According to DD-RSH-CAM, with the vacuum from r²SCAN+rVV10, the (0001) facet of 2H-stannic sulfide [P-3m1, #164] has an E_vac − E_CBM (DD-RSH-CAM) of 4.81 eV and a DD-RSH-CAM ionization potential of the most stable surface of 7.31 eV. In experiments on SnS2 (P-3m1), the electron affinity is 4.24 eV and the ionisation energy is 6.44 eV (single crystal, 300 K, slight surface contamination, possible band bending, XPS).